Calculated properties

GeSiC (Imm2, no. 44) by GGA-PBEsol => electronic density of states near the Fermi level (within about 0.2 eV) 0.107 states/eV per atom
ordered Ba₀.₅Ca₀.₅AuSi (Pmm2, no. 25) by GGA-PBEsol => electronic density of states near the Fermi level (within about 0.2 eV) 0.565 states/eV per atom